Simulation summary

Calculations on B on the N site in AgNCO (space group R-3, #148) (1 out of 12) with GGA-PBEsol (remark: doubtful: the cell isn't fully relaxed) yield a substitution energy of 0.46 eV. With MACE-MPA-0 (machine-learned potential), we obtain for a neutral Au vacancy (next to 1 Au, 4 In and 3 Sn) in gold indium tin antimonide Au4In3Sn2Sb (space group P3m1, #156) (30-atom cell, μ_i = μ_i(pure element)) an E_f of 0.91 eV.